First-principles data

We ran Boltzmann equation in PET-MAD, on a structure that the potential relaxed and DFT didn't on Cs<sub>3</sub>InSb<sub>2</sub> (space group Ibam, orthorhombic) (temperature: 300) and found that its relative coherence contribution to the lattice thermal conductivity at 300 K (BTE, machine-learned potential) is 17.00 %, its relative contribution of four-phonon processes to the scattering of heat-carrying modes at 300 K, from the Boltzmann transport equation with a machine-learned potential is 15.0 %, its MFP below which phonons contribute 50% of κ<sub>lat</sub> at 300 K (ML potential, BTE) is 8.1 nm, its a-axis lattice thermal conductivity at 300 K (BTE, machine-learned potential) is 0.37 W/mK, its κ<sub>ph</sub>,b (300 K, MLIP + BTE) is 0.27 W/mK and its κ<sub>L</sub> along c at 300 K (MLIP-BTE) is 0.53 W/mK. We ran Boltzmann equation in PET-MAD, on a structure that the potential relaxed and DFT didn't on Ca<sub>3</sub>Al<sub>2</sub>Si<sub>2</sub>Te<sub>2</sub> (space group R-3m, rhombohedral) (temperature: 300) and found that its relative coherence contribution to the lattice thermal conductivity at 300 K (BTE, machine-learned potential) is 2.75 %, its relative contribution of four-phonon processes to the scattering of heat-carrying modes at 300 K, from the Boltzmann transport equation with a machine-learned potential is 7.6 %, its MFP below which phonons contribute 50% of κ<sub>lat</sub> at 300 K (ML potential, BTE) is 30.7 nm, its a-axis lattice thermal conductivity at 300 K (BTE, machine-learned potential) is 4.94 W/mK, its κ<sub>ph</sub>,b (300 K, MLIP + BTE) is 4.94 W/mK and its κ<sub>L</sub> along c at 300 K (MLIP-BTE) is 3.38 W/mK.